Calculated properties

Formula & Space group & Case & Method & Remark & Result \\
\hline
amorphous In-Ga oxide (In:Ga = 1:2) & - & O atom (bonded to 2 In and 1 Ga; to 1 In and 2 Ga without the defect; 2.31 Å from the defect) at interstitial H (charge -1; as a hydroxyl; nearest metals Ga at 2.5 Å, In at 2.6 Å, Ga at 2.6 Å, In at 2.8 Å and Ga at 2.9 Å) & r2SCAN meta-GGA & not checked against measurements; a learned potential made the glass; metals trap two of the electrons, and in HSE06 such forms are almost never as stable as charge +1; includes a lasting rearrangement of the glass; without the cell's charged background, about 0.2 eV higher per unit of positive charge; with the core hole its sign may differ & initial-state O 1s core-level shift (CLS) from the mean O binding energy in the defect-free film -0.35 eV; initial-state oxygen 1s core-electron binding energy minus that of the same atom without the defect -0.74 eV \\
gaseous MoF3Cl3 & - & name: trichlorotrifluoromolybdenum & ωB97X-D3(BJ) & - & zero-point energy E$_{ZP}$ 0.310 eV; lowest harmonic vibrational frequency 80 cm^-1; highest harmonic vibrational frequency 727 cm^-1 \\
gas-phase reaction WF2Cl4 → WFCl4 + F & - & - & a collision-limit estimate on ωB97M(2)//PBE0-D3(BJ) & not checked against measurements & upper-bound log10 k(p→∞) at 200 °C, with k in s⁻¹ -23.5; upper-bound log10 k(p→∞) at 300 °C, with k in s⁻¹ -16.2; upper-bound log10 k(p→∞) at 400 °C, with k in s⁻¹ -11.1 \\
amorphous SiO2 with 4.1 OH per nm² & - & Cl atom (in Cl2Zr; bonded to Zr; one of 2 alike) of the adsorbed product of the step O-H* + O-ZrCl3* → (O)2ZrCl2* + HCl (earlier: ZrCl4 binds at O-H and loses Cl as HCl), coverage 0.69 per nm² & r2SCAN on r2SCAN+rVV10 geometries & one small patch, and a learned potential made the glass; the surface is metastable, as it has a lower form; the product may have lower forms & net Bader charge of the chlorine atom in the ground state -0.62 e; Q$_{Bader}$ of Cl (final state, incl. core-hole charge) 0.11 e; increase in the adsorbate's Bader electron population with the core hole (an overestimate of the charge transfer) 0.20; full span of initial-state Cl 2p3/2 XPS shifts within the set of like atoms (highest − lowest) 0.13 eV \\
zinc-blende GaAs & F-43m & Zr on Ga's site, with the pure elements as reservoirs & r2SCAN with HSE06 band edges & not checked against measurements & formation energy ΔE$_f$ with the Fermi level at the center of the bandgap 0.51 eV; equilibrium charge state for a mid-gap Fermi level 1 e \\
baddeleyite-type hafnia & - & Ti-on-Hf substitution, in its lowest form at each charge & HSEsol & not checked against measurements & V$_{rel}$ (q = 0) -5.2 Å³; rate of change of formation energy with (001) in-plane biaxial tensile strain at charge 0 115 meV/%; dE_f/dε (uniaxial stress ∥ [100], tensile ε > 0, q = 0) 32 meV/% \\
AlH on Al-terminated γ-TiAl(110) & - & - & r2SCAN+rVV10//rev-vdW-DF2 & the same calculation in rev-vdW-DF2 missed its lab check; the slab's lower magnetic state isn't used & formation energy from bulk Al and gaseous H$_2$ -0.54 eV \\
gas-phase ion-pair formation e⁻ + Si(OH)2(OEt)2 → Si(OH)(OEt)2⁺ + OH⁻ + e⁻ & - & - & ωB97M-V//ωB97X-D3(BJ) & not checked against measurements & 0 K thermochemical threshold energy 10.17 eV \\